compound & case & theory & mean O–Si distance over 2 neighbors of the defect O atom in a 64-site cell with one k-point [Å] & net spin magnetic moment [μB] \\
\hline
diamond cubic elemental silicon & Au–O complex (Au_Si–O_i), defect charge 0, Cs point symmetry & r2SCAN & 1.630 & 1 \\